Calculated properties

trigonal La3Co2In4 (#143), neutral In on the Co site (In_Co) (9-fold site), 27-atom simulation cell | HSE06 hybrid DFT | N(E) within ~0.4 eV of E_F 0.530 states/eV per atom
Y2Ge3 (Immm), neutral Y interstitial, 25-atom cell | MS-B86bl | N(E) within ~0.4 eV of E_F 0.447 states/eV per atom
orthorhombic Sc4IrAl3 (#47), neutral Sc on the Al site (Sc_Al) (next to 6 Al and 8 Sc), 32-atom simulation cell | r2SCAN meta-GGA | N(E) within ~0.4 eV of E_F 0.538 states/eV per atom
trigonal Hf6PdAs2 (#157), Ta at the Hf position (Ta_Hf) (4-fold site), on 1 of 18 sublattice sites | rev-vdW-DF2 | N(E) within ~0.4 eV of E_F 0.618 states/eV per atom
tetragonal BaAuAl2Ge (#107), neutral Ge vacancy (V_Ge), 25-atom simulation cell | DFT (PBEsol) | N(E) within ~0.4 eV of E_F 0.437 states/eV per atom
trigonal ordered Sr0.5Ca0.5Pt4B (#162) | r2SCAN+D3(BJ) | N(E) within ~0.4 eV of E_F 0.469 states/eV per atom
monoclinic TiHf2PtSe8 (#10) | rev-vdW-DF2 | N(E) within ~0.4 eV of E_F 0.267 states/eV per atom
YbAl2 (Fd-3m), Ni substituting for Al, 1 in 16 | DFT (PBEsol) | N(E) within ~0.4 eV of E_F 3.011 states/eV per atom
La3Te4 (I-43d), neutral Te vacancy, 28-atom cell | HSE03 | N(E) within ~0.4 eV of E_F 0.623 states/eV per atom
tetragonal Ag2CuSiS4 (#82), Al at the Si position (Al_Si), on 1 of 4 sublattice sites | DFT (PBEsol) | N(E) within ~0.4 eV of E_F 0.563 states/eV per atom
Ba5Sr2Ca5 (C2/m) | r2SCAN meta-GGA | N(E) within ~0.4 eV of E_F 1.396 states/eV per atom
tetragonal Zr2PtGa2 (#127), neutral interstitial H atom (H_i), 30-atom simulation cell | DFT (PBEsol) | N(E) within ~0.4 eV of E_F 0.403 states/eV per atom